Simulation summary

[LDA] B2PSb (R3m, No. 160), Si substituting for P (site 2 of 2), site fraction 1/18 (remark: doubtful: it includes the strain energy of another functional's geometry): substitutional energy = 0.48 eV
[r2SCAN+rVV10] Zr2CrZn (P4/mmm), Fe substituting for Cr, 1 in 8: substitutional energy = -2.65 eV